When an isolated pair of neutral Al and La atoms (lowest electronic state found, spin-unrestricted) is calculated with scalar-relativistic r²SCAN, the 2M_S at R = 1.3 Å is 0.00, the 2M_S at R = 1.4 Å is 0.00, the 2M_S at R = 1.5 Å is 0.00, the 2M_S at R = 1.6 Å is 0.00, the 2M_S at R = 1.8 Å is 0.00 and the 2M_S at R = 2 Å is 0.00.
When MoCl5 adsorbed on amorphous Al2O3 with 7.2 OH per nm² (1.11 nm² cell, gas at 10 Pa) is calculated with transition-state theory on rev-vdW-DF2//r²SCAN+rVV10 (remark: not checked against measurements; includes a rearrangement of the surface; one patch of a glass that a learned potential made; the reference surface relaxed to a lower form; the slab has a lower form), the log10 of the fractional coverage of physisorbed or chemisorbed intact molecules in equilibrium with the gas at 250 °C, not counting reactions is 0.0.
We ran a mean-field microkinetic model on rev-vdW-DF2 (worse than guessing on published processes) on thermal ALD of Mo on Mo(110) from MoHCp(CO)3, then H2O (doses: 10 Pa for 2 s then 100 Pa for 10 s, with 5 s purges) (remark: this model missed its lab check; the model has no sink for the precursor's carbon, so any that stays limits growth; saturation is unsure, as dense layers rebuild the surface; no growth of Mo, with solid C favoured; that may be false, as this functional puts deposition too far uphill) and found that its net per-cycle Mo growth at 100 °C is 0.00 atoms/nm² and its net per-cycle Mo growth at 300 °C is 0.021 atoms/nm².
We ran BEEF-vdW on rev-vdW-DF2 geometries on an ordered monolayer of the thiol C11H25NS (R-SH → RS* + ½ H2, R = 11-aminoundecyl) on pristine (111) facet of Au (3.92 molecules per nm², 2 per cell) (remark: not checked against measurements; without the herringbone reconstruction) and found that its surface work function prior to functionalisation is 5.39 eV.
We ran LDA on r²SCAN+rVV10 geometries on a short-circuited SrRuO3/PbTiO3/SrRuO3 (001) capacitor with a tetragonal P4mm film and RuO2-terminated electrodes (17 cation planes thick, ending in PbO, cubic perovskite SrRuO3 strained to fit the film, abrupt single-domain model, with Ba in place of all the outermost cations at its top interface, at the top electrode) (remark: the same calculation in r2SCAN+rVV10 missed its lab check; carriers spilled into the film in r2SCAN+rVV10, so barriers and fields reflect a pinned band edge, not the interface; sensitive to spin; a band edge is near the Fermi level in r2SCAN+rVV10, so carriers may spill into the film; includes any change in the interface's bonding) and found that its electron barrier change ΔΦ_n upon polarization switching (away from the electrode minus toward it) is 1.49 eV.
We ran rev-vdW-DF2 on the reaction N2* → 2 N* on Si-terminated C54-TiSi2(111) (remark: not checked against measurements) and found that its ΔE_rxn (species adsorbed separately) is -2.12 eV.
When the O atom (of those within 4 Å) whose 1s level changes most at an O vacancy (charge +2) in non-crystalline In–Ga–Zn oxide with [In]:[Ga]:[Zn] = 4:2:3 is calculated with LAK on r²SCAN geometries (remark: such values missed their lab check; a learned potential made the glass; some sites aren't minima in HSE06; some sites include a lasting rearrangement of the glass), the average absolute ¹⁷O quadrupole coupling constant C_Q for 21 sites is 3.16 MHz, the minimum magnitude of the ¹⁷O quadrupolar coupling constant C_Q over 21 sites is 1.27 MHz, the maximum magnitude of the ¹⁷O quadrupolar coupling constant C_Q over 21 sites is 5.49 MHz, the site-to-site variation in the absolute ¹⁷O quadrupole coupling constant C_Q (1σ, 21 sites) is 1.27 MHz, the size of the quadrupole coupling C_Q of ¹⁷O (mean over the 3 sites where it's bonded to 2 In, 1 Ga and 1 Zn) is 1.73 MHz and the 3-site mean of the magnitude of C_Q = eQV_zz/h for O-17 bound to 3 In and 1 Zn is 3.07 MHz.
We ran r²SCAN with HSE06 band edges on cobalt at an interstitial site in cubic AlAs (with the pure elements as reservoirs) (remark: a lower state may be missing; not checked against measurements) and found that its formation energy with the Fermi level at midgap is 1.52 eV and its thermodynamically stable charge state at E_F = E_VBM + E_g/2 is 1 e.
We ran rev-vdW-DF2 on adsorbed AlCp(N(CH3)2)2 on the Al–Ni-terminated (110) surface of NiAl (remark: this method missed its lab check on binding energies) and found that its ΔG_ads (harmonic approximation, 200 °C, 10 Pa) is -0.79 eV, its ΔG_ads (harmonic approximation, 300 °C, 10 Pa) is -0.45 eV and its ΔG_ads (harmonic approximation, 400 °C, 10 Pa) is -0.12 eV.
When the (110)_bcc//(111)_fcc Ta/Al interphase boundary (listed from the bottom up, matched at 5:6 surface cells, strained by up to 2.3%, each crystal's close-packed rows turned from the last one's by 19°) is calculated with LAK + Landauer transport (remark: the same calculation in r2SCAN missed its lab check; an idealized interface), the Sharvin-corrected specific resistance is 1.22 fΩ m², the mean electron reflectance for upward incidence from the lower Ta is 66.9 %, the electron reflection coefficient R (mean), top Al side incidence is 62.3 % and the area-normalized Landauer conductance is 0.5314 ×10¹⁵ S/m².
When the gas-phase ion-pair formation e⁻ + Pt(CO)2(PH3) → Pt(CO)2⁻ + PH3⁺ + e⁻ is calculated with B2GP-PLYP-D3(BJ)//ωB97X-D3(BJ) (remark: not checked against measurements), the thermodynamic threshold energy at 0 K is 9.79 eV.
We ran r2SCAN on an O atom (bonded to 3 In and 1 Ga at 1.93 to 2.35 Å) in non-crystalline In–Ga–Zn oxide with [In]:[Ga]:[Zn] = 2:2:1 (defect-free, quenched sample 8) (remark: such values missed their lab check; a learned potential made the glass) and found that its C_Q(¹⁷O) is 2.76 MHz and its quadrupole asymmetry parameter η is 0.42.
We ran CCSD(T)//PBE0-D3(BJ) on the gas-phase reaction [Cu(OiPr)]2 → 2 Cu(OiPr) (remark: not checked against measurements) and found that its dissociation enthalpy ΔH at 298 K is 252.6 kJ mol⁻¹.
When the reaction O-H* + RuCp2 → O-Ru(C5H5)* + CpH (RuCp2 = bis(cyclopentadienyl)ruthenium) on amorphous SiO2 with 4.1 OH/nm² (1.45 nm² cell, gas at 10 Pa) is calculated with transition-state theory on r²SCAN+rVV10 (remark: this method missed its lab check on sticking probabilities; one patch of a glass that a learned potential made; the adsorbed and transition states count from slightly different forms of the surface; the reference surface relaxed to a lower form; the slab has a lower form), the Arrhenius activation energy E_a with the adsorbed state as initial state, T = 250 °C is 1.55 eV, the log10 of the prefactor of the reaction from the adsorbed state in s⁻¹ at 250 °C is 11.9 and the log10 of the surface reaction rate constant relative to the adsorbed state, k in s⁻¹, T = 250 °C is -3.1.
When SiH3 on tetragonal WSi2(112) with Si termination is calculated with rev-vdW-DF2 (remark: this method missed its lab check; some starts fell apart, so it may be short-lived), the E_form using SiH4 gas and H2 gas as references is -0.83 eV.
We ran rev-vdW-DF2 on the reaction Ru(Me-amd)2(CO)2(g) + SiH4(g) → Ru(s) + SiH3N(C(CH3)(NCH3))(CH3)(g) + CH3NHCHCH2(g) + CH2NH(g) + 2 CO(g) (Me-amd: N,N'-dimethylacetamidinate) (remark: this method missed its lab check, putting depositions too far uphill) and found that its ZPE-uncorrected reaction energy (electronic energies only) is 2.64 eV, its reaction free energy at 200 °C with each gas at 1 bar is 0.31 eV, its reaction free energy at 300 °C with each gas at 1 bar is -0.15 eV and its reaction free energy at 400 °C with each gas at 1 bar is -0.61 eV.